DFT results

Calculations on a Ga atom (neighbours O at 1.82, 1.88 and 1.88 Å; nearest metal Zn at 2.84 Å; 1.64 Å from the defect) with the most spin in its sphere at an O vacancy (charge +1; the missing O was bonded to 1 Ga and 3 Zn; nearest metals Ga at 1.6 Å, Zn at 2.0 Å, Zn at 2.7 Å, Zn at 2.8 Å and Ga at 3.6 Å) in amorphous InGaZnO4 with HSE06 on r²SCAN geometries (remark: a learned potential made the glass; this form is never the stable one in HSE06) yield a site-projected s spin magnetisation (PAW sphere) of 0.107 electrons, a p component of the local spin magnetization in the PAW sphere of 0.132 electrons and a d-projected spin population within the atomic PAW sphere of 0.005 electrons.